{"compound": "Co2VO5", "space_group": "Cc", "method": "r2SCAN+U", "magnetic moment per atom [μ_B/atom]": 0.00}
{"compound": "BaFeTe3", "space_group": "P-1", "method": "DFT-r2SCAN", "magnetic moment per atom [μ_B/atom]": 0.00}
{"compound": "Zn5Te3Se2", "space_group": "P-4m2", "method": "r2SCAN+rVV10", "magnetic moment per atom [μ_B/atom]": 0.00}
{"compound": "Zr2O4(CO2)", "space_group": "R-3m", "method": "r2SCAN+rVV10", "magnetic moment per atom [μ_B/atom]": 0.00}
{"compound": "NiPd", "space_group": "P4/mmm", "method": "DFT-r2SCAN", "magnetic moment per atom [μ_B/atom]": 0.50}
{"compound": "BiNb2O7", "space_group": "P-1", "method": "r2SCAN+rVV10", "magnetic moment per atom [μ_B/atom]": 0.00}
{"compound": "Be2CON2", "space_group": "Pmc21", "method": "r2SCAN+rVV10", "magnetic moment per atom [μ_B/atom]": 0.00}
{"compound": "CrHfNSe2", "space_group": "P3", "method": "r2SCAN+rVV10", "remark": "the magnetic order is undecided", "magnetic moment per atom [μ_B/atom]": 0.60}
{"compound": "P4S10", "space_group": "R3", "method": "r2SCAN+rVV10", "magnetic moment per atom [μ_B/atom]": 0.00}
{"compound": "Li3NbO3", "space_group": "Pmn21", "method": "DFT-r2SCAN", "magnetic moment per atom [μ_B/atom]": 0.00}
{"compound": "HfZr4C4", "space_group": "P2/c", "method": "DFT-r2SCAN", "magnetic moment per atom [μ_B/atom]": 0.00}
{"compound": "LaMgTiN3", "space_group": "Cc", "method": "DFT-r2SCAN", "magnetic moment per atom [μ_B/atom]": 0.00}